Computed values

LAK on r2SCAN geometries predicts that a Zn atom (bonded to 4 O; 3.65 Å from the defect) at an O vacancy holding one H (charge -1; as H on metal; the missing O was bonded to 3 In and 1 Zn; nearest metals Zn at 1.9 Å, In at 2.2 Å, In at 2.2 Å, In at 2.8 Å and Zn at 3.5 Å) in amorphous In-Ga-Zn oxide (In:Ga:Zn = 2:1:1) (remark: such values missed their lab check; a learned potential made the glass; it may ionize in a larger cell; metals trap two of the electrons, and in HSE06 such forms are almost never as stable as charge +1) has a ⁶⁷Zn NQCC (C_Q) of 24.7 MHz.